Calculated properties

crystal & space group & method & result \\
\hline
Rh₃Sn₄Sb₃O₂₀ & No. 35 & LDA & formation energy -1.64 eV/atom \\
AlTcN2 & P-4m2 & r2SCAN & volume 11.0 Å³/atom \\